PBEsol+DMFT predicts that Y$_{2}$Ta$_{3}$NbGe$_{4}$ [C222] has a largest lasting magnetic moment of any d shell in the paramagnetic regime of 0.073 Bohr magnetons, a max. d-shell μ$_{inst}$ of 1.697 Bohr magnetons and a quasiparticle mass renormalisation of 1.017.

DFT (PBEsol) gives a nitrogen-for-oxygen substitution (4-fold site) in CaCu$_{2}$O$_{3}$ [Pmmn] (1 in 24) an electronic DOS in a window of about ±0.4 eV centered on the Fermi energy of 0.290 states/eV per atom.

r2SCAN+D4 gives the (11-20) surface of Li2Ba2PSb [P-6m2] (4.7 Å film) (remark: doubtful: it includes the strain energy of another functional's geometry) a surface energy per unit area of 0.59 J/m^2.

hybrid DFT (HSE06) predicts that the (100) surface of YTaAl [P4/nmm] (6.1 Å film) has an electronic DOS in a window of about ±0.2 eV centered on the Fermi energy of 1.024 states/eV per atom.

hybrid DFT (HSE06) predicts that the (010) surface of Ta5Rh [Cmmm] (13.6 Å film) has an electronic DOS in a window of about ±0.2 eV centered on the Fermi energy of 0.696 states/eV per atom.

DFT (r2SCAN) predicts that the Sc$_{2}$HfB$_{6}$(10$\bar{1}$0) surface [P6/mmm] (14.1 Å film) has a surface energy per unit area of 3.15 J/m^2.

DFT (PBEsol) predicts that a neutral C-on-B antisite in PuB2C [R-3m] (24-atom cell) has an electronic DOS in a window of about ±0.4 eV centered on the Fermi energy of 1.286 states/eV per atom, a spin polarization near the Fermi level of 81.17 %, a M$_{tot}$ per cell of 27.95 Bohr magnetons and a maximum spin magnetic moment on a single atom of 4.268 Bohr magnetons.

Experiment gives In2Te3 (R-3m) a = 4.27, c = 29.65 Å (tetradymite type, high-pressure phase). rVV10 gives Bi2Te3-type In2Te3 [R-3m] a lattice constant a of 4.387 angstrom and a lattice parameter c of 28.97 angstrom.

vdW-DF2 gives the Cs$_{2}$TlVSe$_{4}$(100) surface [I$\bar{4}$2m] (8.4 Å film) a VBM depth below vacuum of 5.36 eV.

MACE-MPA-0 (machine-learned potential) predicts that FeCo$_{4}$PdPt$_{5}$Cu [Pm] has a formation energy of -0.10 eV/atom.

TM gives the Ag$_{2}$SbTe$_{2}$Se(010) surface [Cmc2$_{1}$] (10.8 Å film) an electronic DOS in a window of about ±0.2 eV centered on the Fermi energy of 0.241 states/eV per atom.

r2SCAN+SOC gives the L12 TiPt$_{3}$(311) surface [Pm$\bar{3}$m] (5.9 Å film) (remark: doubtful: it includes the strain energy of another functional's geometry) a surface energy per unit area of 2.34 J/m^2.